amorphous Al2O3 film on amorphous SiO2, O atom (bonded to 3 Al at 1.77 to 1.82 Å; 2.2 Å from the defect's centre; 2.8 Å into the amorphous Al2O3 from the interface) at an O vacancy (charge 0; 2.6 Å into the amorphous Al2O3 from the interface) in a stack by HSE06 ΔSCF (remark: atoms' shifts narrowly missed their lab check; one small model of the interface) -> O 1s core-level shift relative to the same atom in the defect-free structure 0.02 eV
corundum (Al2O3), complex formed by a vacant oxygen site and gallium incorporated on the aluminum sublattice, charge -2, atom: O with 3 Al at 1.82 to 1.90 Å and 1 Ga at 2.15 Å, 1.9 Å from the defect by r2SCAN ΔSCF (remark: such values missed their lab check) -> ΔEB(O 1s) relative to the perfect crystal -1.44 eV, initial-state component of the oxygen 1s XPS chemical shift, referenced to the defect-free host -1.05 eV, screening contribution to the O 1s binding-energy shift with respect to the pristine crystal -0.39 eV